{"compound": "monoclinic AlNbO4", "system": "(110) slab", "method": "DFT-r2SCAN", "γ_surf [J/m²]": 0.98}
{"compound": "Co1 V8", "space_group": "R-3", "system": "(10-10) slab", "method": "DFT-r2SCAN", "γ_surf [J/m²]": 2.63}
{"compound": "Cu1 Ga1 Hf1", "space_group": "P63/mmc", "system": "(10-13) slab", "method": "DFT-r2SCAN", "γ_surf [J/m²]": 1.83}
{"compound": "Sr2TiRuO6", "space_group": "P4/mmm", "system": "(113) surface", "method": "DFT-r2SCAN", "γ_surf [J/m²]": 1.46}
{"compound": "wurtzite HgSe", "space_group": "P63mc", "system": "(10-12) surface", "method": "DFT-PBEsol", "γ_surf [J/m²]": 0.25}
{"compound": "Mg(NH3)2Cl2", "space_group": "Imma", "system": "(031) surface", "method": "r2SCAN+rVV10", "γ_surf [J/m²]": 0.29}
{"compound": "In2 O9 Sc4", "space_group": "P-3c1", "system": "(01-12) slab", "method": "DFT-r2SCAN", "γ_surf [J/m²]": 1.33}
{"compound": "O5 Pb2 Te1", "space_group": "C2/c", "system": "(310) slab", "method": "r2SCAN+rVV10", "remark": "perhaps lowered by a distortion", "γ_surf [J/m²]": 0.68}
{"compound": "Mg2 S1 Se2 Zn1", "space_group": "Cmc21", "system": "(110) slab", "method": "DFT-r2SCAN", "γ_surf [J/m²]": 0.48}
{"compound": "perovskite SrBiO3", "system": "(11-2) slab", "method": "DFT-r2SCAN", "remark": "perhaps lowered by a distortion", "γ_surf [J/m²]": 0.68}
{"compound": "Ca5Ir3O12", "space_group": "P-62m", "system": "(10-10) surface", "method": "DFT-r2SCAN", "γ_surf [J/m²]": 0.97}
{"compound": "half-Heusler LiInGe", "space_group": "F-43m", "system": "(110) surface", "method": "DFT-r2SCAN", "γ_surf [J/m²]": 0.70}